ωB97X-D3(BJ) predicts that the first-order saddle point on the gas-phase ligand-exchange pathway from HfHI3 + SiH4 to HfH2I2 + SiH3I (S = 0 pathway) has an imaginary frequency magnitude of 194 cm^-1, a hafnium–silicon interatomic distance for the additional bond joining the reactants of 2.77 angstrom, a Hf-Si Mayer bond order (extra bond between the reactants) of 0.39, a hafnium–hydrogen interatomic distance for the additional bond joining the reactants of 2.18 angstrom, a Hf-H Mayer bond order (extra bond between the reactants) of 0.20 and a sum of Hirshfeld atomic charges Σq over the fragment from reactant 1 of -0.03 e.
r2SCAN + T-matrix predicts that B on In's site in bixbyite In2O3 (Ia-3) (C2-symmetric In site, neutral, B relaxed off the site, like an interstitial beside a vacancy) (remark: not checked against measurements) has a lowest resonance frequency in phonon scattering from the phase shifts, including broad resonances of 2.1 THz.
r2SCAN on HSE06 geometries gives a Zn atom occupying a Si lattice site (Zn_Si) in zinc-blende Si0.5Ge0.5 (an ordered alloy, charge 0, spin 1, about C3v symmetry, nucleus: Si with 4 Ge at 2.39 to 2.41 Å, 4.68 Å from the atom with the most spin, mean of 3 alike) (remark: probably depends on the cell's size; the isotropic part lacks core polarization) a Si-29 contact hyperfine constant of -2.73 MHz and a ²⁹Si anisotropic hyperfine parameter b (with A∥ = a + 2b) of -1.06 MHz.
r2SCAN+rVV10 gives the band of the Mo-N stretch of NH2 bonded to Mo and N (mixed with the skeletal bend at NH bonded to two Mo and N; antisymmetric Mo-N stretch of NH bonded to two Mo and N; one mode per cell) at the reacting site after the step N2H4 → NHNH2* + H* (N2H4 dissociates at a bond to H) on bare molybdenum (110) substrate (A_cell = 1.1 nm²) (remark: not checked against measurements; the product may have lower forms) an infrared intensity per cell for polarization perpendicular to the surface of 0.2 km/mol.
LAK on r2SCAN geometries predicts that an O atom (bonded to 1 In, 1 Ga and 1 Zn; to 2 In, 1 Ga and 1 Zn without the defect; 3.42 Å from the defect) at an O vacancy with one H 3.7 Å away (charge -1; as H on metal; the missing O was bonded to 1 In, 1 Ga and 1 Zn; the metals nearest to the vacant site are In at 2.2 Å, In at 2.6 Å, Ga at 3.3 Å, Zn at 3.6 Å and Ga at 3.8 Å) in a-InGaZnO (In:Ga:Zn = 2:1:1) (remark: such values missed their lab check; a learned potential made the glass; it may ionize in a larger cell; metals trap two of the electrons, and in HSE06 such forms are almost never as stable as charge +1; includes a lasting rearrangement of the glass) has a ¹⁷O quadrupolar coupling constant C_Q of 3.20 MHz.
r2SCAN meta-GGA predicts that an extra W atom in organosilicate glass (SiCOH) with one methyl group to three Si (mean over cells' lowest sites) (remark: not checked against measurements; the glass is a bond-switching model) has a (2+/+) double donor level above the valence band of 1.72 eV and a (+/0) donor level above the valence band of 2.61 eV.
ωB97X-D3(BJ) gives the exchange reaction RhH2F4(g) + SiH4(g) → RhH3F3(g) + SiH3F(g) (remark: a species has a lower, rearranged form; a species is a high-lying quartet, not what would really form) a length of the reacting Rh–F bond in the first reactant of 1.81 angstrom, a MBO(Rh–F) for the reacting bond in the first reactant of 0.91 and a Hirshfeld charge of Rh in the first reactant of 0.77 e.
r2SCAN with semicore states predicts that an O atom (bonded to 2 In and 2 Zn at 2.03 to 2.32 Å) in amorphous In-Ga-Zn oxide (In:Ga:Zn = 5:1:3) (defect-free, quenched sample 6) (remark: such values missed their lab check; a learned potential made the glass; the sign means little, as η is near 1) has a ¹⁷O quadrupolar coupling constant C_Q of 2.23 MHz.
transition-state theory on HSE06-D3(BJ)//r2SCAN+rVV10 predicts that the ligand transfer Cl* + Zn(CH3)2 → CH3* + ZnCl(CH3), which hands CH3 to a top Cu atom (originally bonded to 3 Cl) on CuCl (110) surface (A = 1.60 nm² per surface cell) (remark: r2SCAN+rVV10 missed its lab check on barriers; a lower path may exist; the products lie above the transition state; the whole slab distorted, so it may not be the real surface) has a common logarithm of the reaction frequency per free site in s⁻¹ at 150 °C, gas supplied at 1 Torr of -2.4, a common logarithm of the reaction frequency per free site in s⁻¹ at 250 °C, gas supplied at 1 Torr of -1.7, a common logarithm of the reaction frequency per free site in s⁻¹ at 350 °C, gas supplied at 1 Torr of -1.2, a log10 of the unimolecular rate constant in s⁻¹ at 150 °C, adsorbed state to transition state of 5.1, a log10 of the unimolecular rate constant in s⁻¹ at 250 °C, adsorbed state to transition state of 6.7 and a log10 of the unimolecular rate constant in s⁻¹ at 350 °C, adsorbed state to transition state of 7.9.
RPBE gives diffusion of the pair of substitutional S and a vacancy on Al sites along the coincidence interface of Al3Sc(111) with N-terminated wurtzite AlN(000-1) (lattices matched 4:13 by surface cells, in-plane rotation 13.9°, AlN lattice strained to fit by 3.2% and 3.2%) (remark: the same calculation in r2SCAN missed its lab check; an idealized interface) a migration energy barrier in the [10-1] direction of 1.82 eV, a migration energy barrier in the [-12-1] direction of 1.82 eV, a lowest activation energy for migration along the boundary minus that in the bulk of 0.59 eV and a migration barrier in the easiest direction minus the bulk's, plus the segregation energy of -1.49 eV.
HSE06+rVV10 on r2SCAN+rVV10 geometries predicts that one Zr atom on free-standing monolayer 1H-MoSe2 with two neighbouring empty Se columns (remark: not checked against measurements; leaving the opening costs more) has an E_b for penetration through the sheet, from the landing site of 0.50 eV.
DD-PBE0 on HSE06 geometries predicts that F on O's site next to Nb on Hf's site in monoclinic HfO2 (P21/c) (charge 0, spin 1, on the O site with 3 Hf at a mean 2.08 Å, about C1 symmetry, nucleus: O with 3 Hf at 2.13 to 2.21 Å and 1 Nb at 2.20 Å, 2.2 Å from the atom with the most spin) has an a_iso(¹⁷O) of 1.21 MHz, a ¹⁷O anisotropic HFCC A_aniso (A∥ = A_iso + 2A_aniso) of -1.82 MHz, a C_Q(¹⁷O) of -0.76 MHz and an atomic spin population (Voronoi partitioning) of 0.066 electrons.
r2SCAN with HSE06 band edges predicts that interstitial Fe in Al7BN8 (Cm) (an ordered alloy) (remark: a lower state may be missing; a further charge may be stable) has a highest stable charge state of 3 e and a lowest stable charge state of -2 e.
PBE0-D3(BJ)/SMD//B3LYP-D4 gives Al–Sb bond oxidation in AlCl2(H2O)-SbH2 (AlSb cluster model) by aqueous H2O2 (reactants plus 3 explicit H2O, etchant conc. 1 M, multistep oxidative route) (remark: this method missed its lab check; includes the metal's uptake of water; the metal may hold too few waters) a G_rel of the reactant complex (RC) at 25 °C, with the infinitely separated reactants set to zero of -6.0 kJ/mol, a Gibbs free energy of the first transition state (Al-O bond formation) relative to the separated reactants at 25 °C of 17.8 kJ/mol, a ΔG(separated reactants → intermediate) at 25 °C, with the bond still intact and a new ligand other than water on the metal of 10.2 kJ/mol, a Gibbs free energy change from the free reactants to the second transition state (Sb–O bond forms as the Al–Sb and O–O bonds break and hydrogen is transferred) at 25 °C of 29.5 kJ/mol and a G(product complex) − G(separated reactants) at 25 °C of -424.3 kJ/mol.
HSE06 on r2SCAN geometries predicts that mode I cleavage on (111) in LiF (Fm-3m, No. 225) (stepped fracture surface, in-plane cell vectors of 5.64 and 5.64 Å at 60° to each other) (remark: not checked against measurements; a lower structure may be missing; may depend on the slab's thickness) has a relaxed W_sep (two-surface total, lowest-energy r2SCAN geometry found) of 1.554 J/m^2.
ωB97M-V/C-PCM//B3LYP-D4 gives the aqueous cleavage of the Si-O bond of Si(CH3)2(OH)-OSi(OH)3 (a cluster model of a low-k organosilicate) by HO2⁻ (keeping its O-O bond) (3 further explicit waters, etchant at 1 mol/L, associative path) (remark: this method missed its lab check; the change with temperature is unreliable) a log10(k_Eyring/s⁻¹) per bond at 80 °C with 1 mol/L etchant of 2.9.
ωB97M-V/SMD//B3LYP-D4 predicts that the NH3-assisted aqueous hydrolysis of the Si-O bond in Si(OH)2-O of the strained-SiO2 ring model Si(OH)2O(SiH2O)2 (3 additional explicit water molecules, 1 M etchant, associative mechanism) (remark: this method missed its lab check) has a contribution of the gas-phase electronic energy to Δ‡G at T = 25 °C of -21.2 kJ/mol, a solvation part of ΔG_act (continuum model, T = 25 °C) of -3.5 kJ/mol, a vibrational zero-point term in the activation Gibbs energy at T = 25 °C of 16.6 kJ/mol, a thermal enthalpy contribution to ΔG‡ at 25 °C of -4.0 kJ/mol and an entropic component of the activation free energy (−TΔS, 25 °C) of 62.5 kJ/mol.
r2SCAN meta-GGA predicts that an O atom (of a hydroxyl; neighbours In at 2.11 Å (which has 5 O), In at 2.46 Å (6 O), In at 2.51 Å (5 O); H at 0.977 Å; 0.98 Å from the defect) at interstitial H (charge -1; as a hydroxyl; nearest metals In at 2.6 Å, Ga at 2.8 Å, In at 2.9 Å, Ga at 3.0 Å and In at 3.1 Å) in a-InGaZnO (In:Ga:Zn = 2:3:1) (remark: not checked against measurements; a learned potential made the glass; metals trap two of the electrons, and in HSE06 such forms are almost never as stable as charge +1; includes a lasting rearrangement of the glass; without the cell's charged background, about 0.2 eV higher per unit of positive charge; with the core hole its sign may differ) has an initial-state O 1s core-level binding energy shift relative to the O average in the defect-free film of 0.78 eV and an O 1s binding energy shift in the initial-state approximation, relative to the same atom without the defect of 0.89 eV.
DD-PBE0 on HSE06 geometries predicts that the P-P pair (P_In–P_In) in zinc-blende InP (F-43m, No. 216) (charge +1, spin 1/2, about C1 symmetry, nucleus: In with 4 P at 2.54 to 2.61 Å, 6.35 Å from the atom with the most spin) (remark: this charge is never the stable one) has an atomic spin population (Voronoi partitioning) of 0.016 electrons.
optB86b-vdW on r2SCAN geometries predicts that Ti migration by the vacancy mechanism in NbSi2 (P6222) (on Nb's site, paired with a vacancy of Nb, rich limits set by the pure elements or spontaneous vacancies, ignoring other compounds) (remark: the same calculation in r2SCAN missed its lab check; an upper bound; diffusion in real samples may be far faster) has a Q with thermal equilibrium vacancies (Nb-rich limit) of 8.20 eV and a Q with thermal equilibrium vacancies (Si-rich limit) of 6.60 eV.
RPBE gives a substitutional Mg impurity (Mg_Fe) in alpha-Fe (remark: this method missed its lab check) a change in defect formation energy at -1.5% volumetric strain under hydrostatic deformation of 110 meV, a change in defect formation energy at +1.5% volumetric strain under hydrostatic deformation of -113 meV, a formation energy relative to the unstrained crystal at -2% biaxial strain in the (110) plane of 170 meV, a formation energy relative to the unstrained crystal at +2% biaxial strain in the (110) plane of -161 meV, a change in defect formation energy at -1% strain under uniaxial stress along [100] of 21 meV and a change in defect formation energy at +1% strain under uniaxial stress along [100] of -24 meV.
r2SCAN+rVV10 gives the band of the O-H stretch of OH bonded to Ru and Si (one mode per cell) at the reacting site before the step O-Ru(C5H5)* + H2O → O-Ru(OH)* + CpH (earlier: RuCp2 binds at O-H and loses Cp as CpH) on (101) surface of α-cristobalite SiO2 with 4.9 Q³ silanols/nm² (A_cell = 1.6 nm²) (remark: not checked against measurements) an infrared intensity per cell for polarization perpendicular to the surface of 8.0 km/mol.
r2SCAN on r2SCAN+rVV10 geometries predicts that a Cl atom (bonded to Al, and to Zn of the surface; Cl-Al 2.38 Å, Cl-surface Zn 2.30 Å) of intact adsorbed AlCl3 on hydroxylated wurtzite ZnO(0001), with 5.6 bridging OH per nm² (coverage 0.92 per nm²) (remark: the slab has an unscreened polarization field; partly dissociated, with a bond stretched by over 18%; at best metastable, as a reacted form is lower; a bond of the surface opens) has a ground-state Bader charge of Cl of -0.73 e, a Bader charge of Cl with the core hole (hole charge included) of 0.01 e and a Bader electron gain ΔN of the adsorbate in response to core ionization (overestimates the transferred charge) of 0.21.
r2SCAN on HSE06 geometries predicts that the Li-Fe pair (Li_i–Fe_Ga) in hexagonal GaN (charge 0, spin 2, about Cs symmetry, nucleus: Ga with 4 N at 1.92 to 1.95 Å, 3.01 Å from the atom with the most spin) has a nuclear quadrupole coupling constant (NQCC) of gallium-69 of -6.43 MHz and an atomic spin population (Voronoi partitioning) of 0.009 electrons.
G0W0@ωB97X-D3(BJ)//ωB97X-D3(BJ) predicts that gaseous Hf(SiCl3)Cl3 (name: trichloro(trichlorosilyl)hafnium) (remark: not checked against measurements) has an ionisation energy of occupied level 1, counted from the highest, degenerate levels grouped of 10.0 eV, an ionisation energy of occupied level 2, counted from the highest, degenerate levels grouped of 11.7 eV, an ionisation energy of occupied level 3, counted from the highest, degenerate levels grouped of 12.1 eV, an ionisation energy of occupied level 4, counted from the highest, degenerate levels grouped of 12.4 eV, an ionisation energy of occupied level 5, counted from the highest, degenerate levels grouped of 12.8 eV and an ionisation energy of occupied level 6, counted from the highest, degenerate levels grouped of 13.2 eV.
RPBE on r2SCAN geometries predicts that vacancy-assisted Ca migration in Ta (Im-3m, No. 229) (on the Ta sublattice, in a pair with one Ta vacancy) (remark: not checked against measurements; may not be converged with the cell's size) has an impurity–vacancy binding energy (positive if attractive) of 0.99 eV.
PBE0-D3(BJ)//ωB97X-D3(BJ) predicts that gaseous MnCp(CO)(NCMe) (name: (acetonitrile)(carbonyl)(cyclopentadienyl)manganese) (remark: the singlet is spin-contaminated, so the true gap is probably about twice this; a ground state's spin is unsure) has a triplet-to-singlet electronic energy change of 0.38 eV.
BEEF-vdW on rev-vdW-DF2 geometries predicts that an ordered monolayer of the phosphonic acid C8H19O3P (R-PO(OH)2 → RPO3* + H2, R = octyl) on uncoated NiAl(110) substrate (surface density 4.33 molecules per nm², 1 in each cell) (remark: not checked against measurements) has an energy change per molecule on reaction of the gas with the uncoated surface (negative if energy is released) of -2.28 eV and a WF of the uncoated surface of 4.93 eV.
LAK on r2SCAN geometries gives an O atom (bonded to 4 Ga; to 3 Ga without the defect; 2.64 Å from the defect) at an O vacancy (charge +2; the missing O was bonded to 3 Ga; nearest metals Ga at 1.9 Å, Ga at 1.9 Å, Ga at 2.0 Å, Ga at 3.1 Å and Ga at 3.2 Å) in amorphous Ga2O3 (remark: such values missed their lab check; a learned potential made the glass) a ¹⁷O quadrupolar coupling constant C_Q of 4.53 MHz.
PBEsol on r2SCAN geometries predicts that amorphous Ru50Ti50 with one Ru atom replaced by Au (average over sites) (remark: the same calculation in r2SCAN missed its lab check; a learned potential made the glass; some hops end in hardly any well; some hops differ from the host atom's; sites were chosen for an easy hop of the host's atom) has a vacancy-hop activation energy relative to Ru self-diffusion (migration barrier difference minus binding energy) of -0.45 eV.
HSE06 on r2SCAN geometries gives an O atom (bonded to 1 In and 2 Zn; 2.72 Å from the defect) at an O vacancy with one H 4.1 Å away (charge +1; as H on metal; the missing O was bonded to 2 Ga and 1 Zn; the metals nearest to the vacant site are Zn at 2.0 Å, Ga at 2.5 Å, Ga at 3.3 Å, In at 3.6 Å and In at 3.7 Å) in underdense amorphous InGaZnO4 of density 4.75 g/cm³ (remark: such values missed their lab check; a learned potential made the glass; includes a lasting rearrangement of the glass) a ¹⁷O quadrupolar coupling constant C_Q of 5.69 MHz.
PBEsol on HSE06 geometries gives the H-H pair (H_i–H_i) in rutile TiO2 (charge 0, spin 1, about C1 symmetry, nucleus: O with 3 Ti at 1.87 to 2.03 Å, 7.12 Å from the atom with the most spin) (remark: the sign means little, as η is near 1) a C_Q(¹⁷O) of 1.05 MHz.